First-principles data

With r2SCAN+rVV10, we obtain for Cs2AsBrCl4 (I4mm) a heat of formation of -1.59 eV atom⁻¹.